Within DFT-r2SCAN, Na3NpV2S6 (space group C2/m) is found to have a magnetic polarization J of 0.39 T.

Within DFT-r2SCAN, V3W3Cr2 (space group Immm) is found to have a DOS(EF) of 0.57 per eV per atom.

La3Ag4Zn4 (space group Immm) was studied in DFT-r2SCAN, where its ρλ figure of merit along the worst transport axis equals 22.9 ×10⁻¹⁶ Ω m² and its transport spin polarization equals -4 %.

Within DFT-r2SCAN, SbPO4 (space group Cmcm) is found to have a V/N of 14 Å³/atom.

TaRuRhGe (space group I-4m2) was studied in DFT-r2SCAN, where its shortest Ru–Ge bond length equals 2.71 Å, its shortest Ta–Rh bond length equals 2.71 Å and its shortest Ta–Ru bond length equals 2.71 Å.

TiPdAs (space group P-62m) was studied in DFT-r2SCAN, where its average QTAIM charge of Ti equals 1.41 e, its average QTAIM charge of Pd equals -0.54 e and its average QTAIM charge of As equals -0.87 e.

ordered Cd0.5Zn0.5O (space group Cmc2_1) was studied in DFT-r2SCAN, where its B0 equals 135 GPa.

LaIrPtIn5 (space group Imm2) was studied in DFT-r2SCAN, where its 5d orbital population per La atom (occupied states) equals 1.9, its DOS-weighted average of E − EF over occupied La 5d states equals -2.36 eV, its 4f orbital population per La atom (occupied states) equals 0.2, its DOS-weighted average of E − EF over occupied La 4f states equals -1.43 eV, its 5d orbital population per Ir atom (occupied states) equals 8.2 and its DOS-weighted average of E − EF over occupied Ir 5d states equals -2.45 eV.

Y2ScZrO (space group P4/mmm) was studied in DFT-r2SCAN, where its shortest Zr–O bond length equals 2.23 Å, its shortest Y–O bond length equals 2.46 Å and its shortest Y–Sc bond length equals 3.32 Å.

Ba2Pd2GaAl (space group Ibam) was studied in r²SCAN+rVV10, where its avg. Bader vol. (Ba) equals 33.5 Å3, its avg. Bader vol. (Pd) equals 33.5 Å3, its avg. Bader vol. (Ga) equals 17.0 Å3 and its avg. Bader vol. (Al) equals 9.9 Å3.

BaSrIn6 (space group Pmm2) was studied in DFT-r2SCAN, where its real part of the dielectric constant at a wavelength of 633 nm equals -3.2 and its imaginary part of the dielectric constant at a wavelength of 633 nm equals 24.

Within r²SCAN+rVV10 shifted to the HSE06 gap, C11H13BrO3 (space group C2) is found to have a refractive index in the long-wavelength limit of 1.70, an ε_inf of 2.87, a n at 589 nm of 1.73, a long-wavelength Δn of 0.247, a Δn(589 nm) of 0.277 and a reciprocal dispersive power of 30.